Computed values

With HSE06 ΔSCF on r2SCAN geometries, we obtain for a random atom in In-Ga-Zn oxide (amorphous, 1:1:2 metal atomic ratio) (pristine structure) (remark: not checked against measurements; a learned potential made the glass) a Ga 2p BE shift vs. the defect-free film's Ga mean (average of 16 sites) of -0.03 eV, a minimum ΔE$_{B}$(Ga 2p) over 16 sites, referenced to the mean for Ga in the defect-free film of -0.43 eV, a highest Ga 2p core-level shift among 16 sites, relative to the mean Ga 2p binding energy of the defect-free film of 0.42 eV, a Ga 2p XPS BE shift variability between sites (1 SD, n = 16) of 0.23 eV, a Ga 2p ⟨ΔE$_{b}$⟩ over the 11 sites with bonds to 4 O (zero at the mean Ga binding energy of the film without defects) of -0.07 eV and a Ga 2p ⟨ΔE$_{b}$⟩ over the 5 sites with bonds to 5 O (zero at the mean Ga binding energy of the film without defects) of 0.04 eV.

Calculations on the gas-phase dissociative ionization e⁻ + BCl2(OSiMe3) → BCl2 + OSiMe3⁺ (rearranged) + 2 e⁻ with CCSD(T)//ωB97X-D3(BJ) (remark: not checked against measurements) yield a thermodynamic energy threshold E$_{thr}$ at 0 K of 12.56 eV.

Calculations on the reaction Ru(CH2CHCHCH2)(PhEt)* → Ru(CH2CHCHCH2)* + PhEt* on Ru(10-15) precovered with 1.2 PhEt per nm² (1.69 nm² cell, PhEt: ethylbenzene) with RPBE//rev-vdW-DF2 (remark: the barrier may be too high, as the path starts above the reactants' lowest state; the saddle has no imaginary mode on a rigid slab) yield an apparent activation energy relative to the gas-phase reactant of -0.74 eV.

With rev-vdW-DF2, we obtain for the band of the antisymmetric N-C stretch of CH3 bonded to N (one mode per cell) at the reacting site after the step Ge-H* + SiMe3(NMe2) → Ge-NMe2* + SiHMe3 on Ge(100)-(2×1), with one H on each dimer atom (1.3 nm² cell) (remark: the product may have lower forms) a harm. freq. of 1156 cm^-1.

Calculations on an ordered monolayer of the thiol C4H10S (R-SH → RS* + ½ H2, R = butyl) on bare Nb(110) surface with optB88-vdW on rev-vdW-DF2 geometries (remark: not checked against measurements; a small difference, which magnifies errors) yield a reaction energy per additional molecule as coverage goes from 3.72 to 4.34 nm⁻² (negative if favourable) of -3.1 eV and a reaction energy per additional molecule as coverage goes from 4.34 to 5.21 nm⁻² (negative if favourable) of -2.0 eV.

Calculations on the band of the O-H stretch of OH bonded to Hf (one mode per cell) at the reacting site after the step O-H* + O-Hf(OH)3* → (O)2Hf(OH)2* + H2O (earlier: HfCl4 binds at O-H and loses Cl as HCl, then H2O replaces the grafted group's Cl with OH, releasing HCl (three times)) on hydroxylated m-HfO$_{2}$($\bar{1}$11) with 2.3 terminal and 2.3 bridging OH groups per nm² (1.3 nm² supercell) with PBEsol (remark: such values missed their lab check in r2SCAN+rVV10; the product may have lower forms) yield a harm. freq. of 3817 cm^-1.

With LAK on r2SCAN geometries, we obtain for a Zn atom (with a share of the trapped electrons; neighbours O at 1.94, 1.97 and 2.01 Å; nearest metal In at 2.88 Å; 4.53 Å from the defect) at interstitial H (charge -1; as a hydroxyl; nearest metals Zn at 2.5 Å, In at 2.7 Å, In at 2.9 Å, In at 2.9 Å and In at 3.1 Å) in amorphous oxide of In and Zn in the atomic ratio 5:1 (remark: such values missed their lab check; a learned potential made the glass; it may ionize in a larger cell; metals trap two of the electrons, and in HSE06 such forms are almost never as stable as charge +1; includes a lasting rearrangement of the glass; the sign means little, as η is near 1) a ⁶⁷Zn quadrupole coupling C_Q (eQV_zz/h) of -22.5 MHz and an asymmetry parameter of the nuclear quadrupole interaction of 0.97.

Calculations on an interstitial Na atom close to the interface between SiO$_{2}$ and Si(001) (model no. 2) (0.3 Å into the amorphous SiO2 from interface 1, bonded to 5 O at charge +1) with HSE06 (remark: one site in one model; shallow levels aren't counted) yield an equilibrium charge state for any Fermi level position in the Si gap of 1 e.

With rev-vdW-DF2 with spin-orbit coupling, we obtain for an AbbA BccB In$_{2}$SSe homobilayer of GaSe-type layers, sequence S-In-In-Se / Se-In-In-S from the bottom up (stacking listed bottom to top, anions in uppercase) (remark: not checked against measurements) a VBM relative to the vacuum level above (at 0.22 of the way from Γ to K) of -6.149 eV, a fraction of the VBM state localized on layer 1 from the bottom of 49 %, a fraction of the VBM state localized on layer 2 from the bottom of 51 %, an energy of the conduction band bottom at the zone centre with the top-side vacuum level set to zero of -5.110 eV, a layer-resolved CBM weight (layer 1, numbered bottom to top) of 49 % and a layer-resolved CBM weight (layer 2, numbered bottom to top) of 51 %.

Calculations on an In atom (bonded to 5 O at 2.06 to 2.28 Å) in amorphous In-Ga-Zn oxide (In:Ga:Zn = 4:1:1) (defect-free, quenched sample 7) with LAK on r2SCAN geometries (remark: such values missed their lab check, which had only other elements; a learned potential made the glass) yield a QCC C_Q for In-115 of -78 MHz.

Calculations on Ga diffusion via vacancies in ScAl (Pm$\bar{3}$m, No. 221) (starting from Ga_Sc + V_Sc, lowest-energy pair with Ga moved to the Al site) with RPBE on r2SCAN geometries (remark: not checked against measurements; the whole cell distorts, so it may depend on the cell's size; an upper bound; activation energies built on it missed their lab check) yield a barrier to long-range 3D migration of 1.16 eV and a highest transition-state energy among the impurity hops, referenced to the ground-state impurity–vacancy complex of 0.95 eV.

With r2SCAN, we obtain for the recoil ejection of GeCl from the surface of Si0.5Ge0.5(100)-(2×1), with one H on each dimer atom, then modified (H replaced by Cl: 4.9 per nm²) (kick along the outward normal to the group GeCl as a whole, which has 2 Ge-Ge and 1 Ge-Si bonds to the surface and whose Ge lies 2.06 Å below the highest atom, 1.22 nm² cell at 0 K) (remark: not checked against measurements) an unrelaxed binding energy of GeCl (cost of removal as a neutral unit, all atoms fixed) of 5.09 eV.

With RPBE//rev-vdW-DF2, we obtain for the reaction Al(CH3)3* → Al(CH3)2* + CH3* on Al-terminated RuAl(100) precovered with 3.1 (Cp) per nm² (1.61 nm² surface supercell) (remark: this method puts whole depositions too far uphill; an adsorbed state may be short-lived) a reaction energy with each species adsorbed separately of 0.65 eV.

Calculations on a Zn atom (bonded to 4 O; 4.00 Å from the defect) at interstitial H (charge -1; as H on metal; nearest metals Ga at 1.6 Å, Ga at 2.1 Å, In at 3.1 Å, Ga at 3.3 Å and Ga at 3.4 Å) in In-Ga-Zn oxide (amorphous, 1:4:1 metal atomic ratio) with LAK on r2SCAN geometries (remark: such values missed their lab check; a learned potential made the glass; usually not the lowest form at this charge; includes a lasting rearrangement of the glass) yield a ⁶⁷Zn quadrupole coupling C_Q (eQV_zz/h) of 29.7 MHz.

With HSE06 ΔSCF, we obtain for a Ga atom (bonded to 1 F at 1.92 Å and 3 As at 2.43 to 2.57 Å; bonded to the added F; 1.4 Å into the In0.5Ga0.5As from the interface) at an As dangling bond (backed by two Ga and one In) with added F (charge -2; 1.7 Å into the In0.5Ga0.5As from the interface) in a stack of Al$_{2}$O$_{3}$ film on the In$_{0.5}$Ga$_{0.5}$As(110) substrate (remark: atoms' shifts narrowly missed their lab check; one small model of the interface; the alloy is an ordered stand-in; the passivant doesn't stay bonded at the defect; the defect has rebonded away from its first site) a Ga 2p core-level shift relative to the mean binding energy inside defect-free In$_{0.5}$Ga$_{0.5}$As of -0.42 eV.

With r2SCAN+rVV10//rev-vdW-DF2, we obtain for adsorbed Co(CH$_{2}$CHCH$_{2}$)(CO)$_{2}$ on Co/Si-terminated CoSi$_{2}$(110) (remark: the same calculation in rev-vdW-DF2 missed its lab check) an E$_{f}$ (vs. Co(s), CH$_{4}$(g), H$_{2}$O(g), H$_{2}$(g)) of 5.60 eV.